Calculations on the reaction O-H* + Hf(NMe2)4 → O-Hf(NMe2)3* + HNMe2 (Hf(NMe2)4 = tetrakis(dimethylamido)hafnium) at a full inhibitor layer of butylphosphonic acid (bound by BuPO3H2 + OH* → PC4H10O3* + H2O; 3.4 per nm²) on amorphous SiO$_{2}$ film surface with an areal OH density of 4.1/nm² (surface cell area 1.45 nm²) with optB88-vdW//r2SCAN+rVV10 (remark: not checked against measurements; from a constrained structure, not a true saddle; one patch of a glass that a learned potential made; the slab has a lower form) yield a transition-state energy relative to the separated reactants of 3.64 eV and a reaction barrier from the adsorbed state of 4.75 eV.